Computed values

HSE06 hybrid DFT gives an interstitial Ca atom (Ca_i) in diamond cubic silicon (space group Fd-3m, No. 227) (charge +1, spin 1/2, about C3v symmetry, nucleus: Ca with 10 Si at 2.55 to 2.83 Å, part of the defect and with the most spin) (remark: probably depends on the cell's size; the isotropic part lacks core polarization) a principal ⁴³Ca hyperfine value (smallest in size) of 0.16 MHz, a principal ⁴³Ca hyperfine value (middle in size) of 0.16 MHz and a principal ⁴³Ca hyperfine value (largest in size) of -0.98 MHz.